Calculated properties

SnPbSSe [R3m], biaxial ε∥ = -2%, (0001) plane; PET-MAD-S 1.6 (machine-learned potential); volume: 27 Å³/atom